Simulation summary

We ran r²SCAN+rVV10 on Ti_Ga× (site 3 of 4) in Sc2TiGa9 (#123) (24-atom simulation cell, with respect to the elemental phases) and found that its defect formation energy is 0.3 eV.
When a neutral At vacancy (1-fold site) in HfAt4 (P-1) (30-atom cell, Hf-rich) is calculated with r²SCAN+D3(BJ)-ATM (remark: doubtful: it includes the strain energy of another functional's geometry), the defect formation energy is 1.0 eV.
When a neutral Sc vacancy (10-fold site) in Sc4InS2 (Cmcm) (28-atom cell, from the pure elements) is calculated with GGA-PBEsol (remark: doubtful: it relaxed to a cell whose proportions differ from the given one's by over 8%), the defect formation energy is 2.2 eV.
We ran HSE on a neutral Mg vacancy in MgZr3O (Pm-3m) (35-atom cell, from the pure elements) (remark: doubtful: it includes the strain energy of another functional's geometry) and found that its defect formation energy is 2.7 eV.
When V_Ti× in Ti2Ru3IrAl2 (#123) (32-atom simulation cell, with respect to the elemental phases) is calculated with DFT-LDA (remark: doubtful: it includes the strain energy of another functional's geometry), the defect formation energy is 5.6 eV.
We ran rVV10 on a neutral Mo-on-S antisite (site 3 of 5) in Mo3S5Se (P3m1) (36-atom cell, from the pure elements) and found that its defect formation energy is 5.1 eV.
We ran HSE on a neutral Be vacancy (11-fold site) in Be4B (P4/nmm) (40-atom cell, B-rich) (remark: doubtful: it includes the strain energy of another functional's geometry) and found that its defect formation energy is 1.1 eV.
We ran r²SCAN+SOC on H_i× in Au4Cu (#12) (30-atom simulation cell, Au-rich chemical potentials) and found that its defect formation energy is 0.8 eV.
When V_Cu× in RbCu2Br3 (#63) (24-atom simulation cell, with respect to the elemental phases) is calculated with GGA-PBEsol, the defect formation energy is 0.0 eV.
We ran PET-MAD-S 1.6 (machine-learned potential) on Ag_Al× (site 1 of 3) in YAg7Al5 (#5) (26-atom simulation cell, with respect to the elemental phases) and found that its defect formation energy is 0.0 eV.
When V_S× in Al2S2Se (#109) (40-atom simulation cell, with respect to the elemental phases) is calculated with AM05 (remark: doubtful: it includes the strain energy of another functional's geometry), the defect formation energy is 3.4 eV.
We ran HSE on V_Cl× (site 2 of 2) in TcCl3 (technetium(III) chloride) (#12) (32-atom simulation cell, Cl-rich chemical potentials) (remark: doubtful: it includes the strain energy of another functional's geometry) and found that its defect formation energy is 2.8 eV.
When a neutral Ca-on-Pt antisite in CaLaPt2Ni6B2 (P6/mmm) (36-atom cell, from the pure elements) is calculated with HSE (remark: doubtful: it includes the strain energy of another functional's geometry), the defect formation energy is 1.1 eV.
We ran MACE-MPA-0 (machine-learned potential) on Li_i× in Cu2MnSiSe4 (#121) (32-atom simulation cell, with respect to the elemental phases) and found that its defect formation energy is -0.8 eV.
We ran MACE-MPA-0 (machine-learned potential) on a neutral vanadium-on-Co antisite (next to 12 Co) in VCo7 (#225) (32-atom simulation cell, Co-rich chemical potentials) and found that its defect formation energy is -0.9 eV.
When Al_i× in In3AlP4 (#121) (32-atom simulation cell, with respect to the elemental phases) is calculated with GGA-PBEsol, the defect formation energy is 2.9 eV.
We ran AM05 on Li_i× in Rb2RhF6 (#164) (27-atom simulation cell, with respect to the elemental phases) (remark: doubtful: it includes the strain energy of another functional's geometry) and found that its defect formation energy is -3.7 eV.
We ran r²SCAN+rVV10 on La_Ca× in Ca2La4As3N2 (#139) (33-atom simulation cell, with respect to the elemental phases) and found that its defect formation energy is -0.4 eV.
When Y_Sc× in YScIn2N4 (#10) (32-atom simulation cell, with respect to the elemental phases) is calculated with rev-vdW-DF2 (remark: doubtful: it includes the strain energy of another functional's geometry), the defect formation energy is 0.1 eV.
We ran PET-OMat-S (machine-learned potential) on V_Y× in YNiBi (#119) (referenced to the elemental phases, 24 atoms per supercell, biaxial ε_∥ = +2% in (001)) and found that its defect formation energy is 3.4 eV.
When H_i× in Ca2RhN2 (#139) (25-atom simulation cell, with respect to the elemental phases) is calculated with TM (remark: doubtful: it includes the strain energy of another functional's geometry), the defect formation energy is -0.3 eV.
When a neutral Ge vacancy (site 7 of 7) in Ge7C (Imm2) (32-atom cell, Ge-rich) is calculated with GGA-PBEsol (remark: doubtful), the defect formation energy is 1.0 eV.
We ran GGA-PBEsol on a neutral Au vacancy in Y3AuZn2 (P4/mmm) (24-atom cell, from the pure elements) and found that its defect formation energy is 2.3 eV.
We ran SevenNet-l3i5+D3(BJ) (machine-learned potential) on V_Nb× (site 4 of 5) in TaNb7P8 (#38) (32-atom simulation cell, with respect to the elemental phases) and found that its defect formation energy is 3.6 eV.
We ran DFT-LDA on V_Sb× in a sheet of InSbSe3 (35-atom simulation cell, with respect to the elemental phases) (remark: doubtful: it includes the strain energy of another functional's geometry) and found that its defect formation energy is 2.3 eV.
We ran HSE on V_Ru× (site 2 of 2) in Ti5Ru4Zn (#123) (40-atom simulation cell, with respect to the elemental phases) (remark: doubtful: it includes the strain energy of another functional's geometry) and found that its defect formation energy is 3.7 eV.
When V_As× in La2AsSe (#59) (32-atom simulation cell, with respect to the elemental phases) is calculated with HSE (remark: doubtful: it includes the strain energy of another functional's geometry), the defect formation energy is 4.3 eV.
When a neutral Cr vacancy in K2Cr2O7 (C2/c) (44-atom cell, from the pure elements) is calculated with TM (remark: doubtful: it includes the strain energy of another functional's geometry), the defect formation energy is 13.3 eV.
We ran GGA-PBEsol on a neutral Sn vacancy (next to 3 Ge and 1 Sn) in Sn2Ge5 (P-1) (28-atom cell, Sn-rich) and found that its defect formation energy is 1.9 eV.
When a neutral La vacancy in La2Cu2Ga (C2/m) (35-atom cell, from the pure elements) is calculated with r²SCAN, the defect formation energy is 1.4 eV.
We ran r²SCAN+SOC on V_Ga× in MgLaCuGa (#216) (32-atom simulation cell, with respect to the elemental phases) (remark: doubtful) and found that its defect formation energy is 1.1 eV.
We ran PBEsol+D3(BJ) on V_Ga× in GaP (gallium monophosphide) (#166) (28-atom simulation cell, P-rich chemical potentials) (remark: doubtful: it includes the strain energy of another functional's geometry) and found that its defect formation energy is 2.7 eV.